Calculated properties

orthorhombic ordered Mo0.5W0.5N (space group Pmm2); DFT (PBE); density of states within about 0.2 eV of the Fermi energy 0.516 states/eV per atom; average electron speed at the Fermi level 5.518 10⁵ m/s
tetragonal Ta3Mo3N4 (space group P4mm), uniaxially strained by +1% along [110], zero transverse strain; DFT (PBE); density of states within about 0.2 eV of the Fermi energy 0.346 states/eV per atom; strain energy Es 2.397 meV/atom; uniaxial normal stress (compression negative) 6.247 GPa
monoclinic PbSi3C2Ge2 (space group Cm), +1% equibiaxial strain in (001), other strain components zero; GFN1-xTB (tight binding); density of states within about 0.2 eV of the Fermi energy 0.192 states/eV per atom
Ni2ZnGe (space group Fm-3m); PBE+SOC; density of states within about 0.2 eV of the Fermi energy 0.472 states/eV per atom; average electron speed at the Fermi level 6.402 10⁵ m/s
orthorhombic TaNb3CN3 (space group Pmm2); rVV10; density of states within about 0.2 eV of the Fermi energy 0.373 states/eV per atom
monoclinic WPtS2Se2 (space group C2/m), external pressure of 2 GPa; r2SCAN+rVV10; density of states within about 0.2 eV of the Fermi energy 0.424 states/eV per atom
monoclinic Fe2Co2BC (space group Pm); DFT (PBEsol); density of states within about 0.2 eV of the Fermi energy 0.854 states/eV per atom; spin polarisation near the Fermi level -55.38 %; max. atomic spin moment ms 1.712 Bohr magnetons
PdNi3Ge2Si2 (space group Pm), +2.4% biaxial strain in the (100) plane; DFT (PBEsol); density of states within about 0.2 eV of the Fermi energy 0.323 states/eV per atom; average in-plane stress (σxx + σyy)/2 (tensile > 0) 5.170 GPa
trigonal Na2VF6 (space group P-31m); BLYP; density of states within about 0.2 eV of the Fermi energy 0.698 states/eV per atom; spin polarisation near the Fermi level 100 %; max. atomic spin moment ms 0.793 Bohr magnetons
tetragonal Co3Pt2Cu3 (space group P4mm); r2SCAN meta-GGA; density of states within about 0.2 eV of the Fermi energy 0.633 states/eV per atom; spin polarisation near the Fermi level -61.03 %; max. atomic spin moment ms 2.054 Bohr magnetons
monoclinic Ti2ZrNbSi4 (space group Pm); DFT (PBEsol); density of states within about 0.2 eV of the Fermi energy 0.468 states/eV per atom
Cd2CuO3 (space group Immm), +1% biaxial strain in the (100) plane; DFT (PBE); density of states within about 0.2 eV of the Fermi energy 0.139 states/eV per atom
rock-salt ZrN; DFT-LDA; density of states within about 0.2 eV of the Fermi energy 0.323 states/eV per atom; average electron speed at the Fermi level 10.42 10⁵ m/s
ZrSnTe4, two-dimensional crystal; DFT (PBE); density of states within about 0.2 eV of the Fermi energy 0.345 states/eV per atom
hexagonal SnReS4 (space group P-6m2); DFT-LDA; density of states within about 0.2 eV of the Fermi energy 0.373 states/eV per atom
cubic Nb6InSi (space group Pm-3); DFT (PBE); density of states within about 0.2 eV of the Fermi energy 1.271 states/eV per atom